iridium diselenide in P42/mnm
functional: DFT-PBEsol
formation energy: -0.07 eV per atom

Au2CuIn in P3m1
functional: DFT-PBE
remark: doubtful: it includes the strain energy of another functional's geometry
formation energy: 0.09 eV per atom

Nb1 Si1 V1 in P3m1
functional: DFT-r2SCAN
formation energy: 0.03 eV per atom

Cu1 Ni1 Ru2 in P3m1
functional: DFT-PBEsol
formation energy: 0.13 eV per atom

Cd1 Hg1 S1 Se1 in P3m1
functional: DFT-PBEsol
formation energy: -0.38 eV per atom

Al2 As1 Sb1 in P-4m2
functional: PBE+D3(BJ)
formation energy: -0.21 eV per atom

B2 MgAu in Pm-3m
functional: DFT-PBE
formation energy: -0.62 eV per atom

TiPtSi in F-43m
functional: PET-OMat-S (machine-learned potential)
formation energy: -0.95 eV per atom

C1 Hf1 N3 Ti3 in P4mm
functional: DFT-PBE
remark: doubtful: it includes the strain energy of another functional's geometry
formation energy: -1.53 eV per atom

CdMgSSe in R3m
functional: MS2
formation energy: -1.03 eV per atom

HfZrC2 in P4/nmm
functional: MACE-MPA-0 (machine-learned potential)
formation energy: -0.95 eV per atom

Ag1 Ga2 Ti1 in I-4m2
functional: PET-OMat-S (machine-learned potential)
formation energy: -0.15 eV per atom

half-Heusler HfPtGe
functional: DFT-PBE
remark: doubtful: it includes the strain energy of another functional's geometry
formation energy: -0.98 eV per atom

Ir1 Ru1 Ti1 W1 in P4mm
functional: DFT (LDA)
remark: doubtful: it includes the strain energy of another functional's geometry
formation energy: -0.18 eV per atom

zinc-blende cadmium selenide in F-43m
functional: DFT-PBEsol
formation energy: -0.56 eV per atom
observed: CdSe (hexagonal, P63mc): formation enthalpy -144.8 kJ/mol, or -0.7504 eV/atom (298 K)

C2 Si1 Ti1 in P3m1
functional: DFT (LDA)
remark: doubtful: it includes the strain energy of another functional's geometry
formation energy: -0.08 eV per atom

CsYTe2 in R-3m
functional: DFT (LDA)
formation energy: -1.43 eV per atom

Cu2 Ta1 Ti1 in P-6m2
functional: DFT-PBE
formation energy: 0.19 eV per atom

Ba1 Cu2 O2 in I4/mmm
functional: DFT-r2SCAN
remark: doubtful
formation energy: -1.16 eV per atom

rock-salt barium selenide
functional: DFT-PBEsol
formation energy: -2.07 eV per atom
observed: formation enthalpy -89 kcal/mol, or -1.93 eV/atom (298.15 K)

CsNa3F4 in Pm-3m
functional: DFT-PBE
formation energy: -2.46 eV per atom

C3 Hf1 Ti2 in I4/mmm
functional: DFT-r2SCAN
remark: doubtful: it includes the strain energy of another functional's geometry
formation energy: -1.02 eV per atom

As1 C1 Mo1 Ta1 in P3m1
functional: DFT-r2SCAN
formation energy: -0.20 eV per atom

C1 Ti1 Zr1 in R3m
functional: DFT-PBEsol
formation energy: -0.67 eV per atom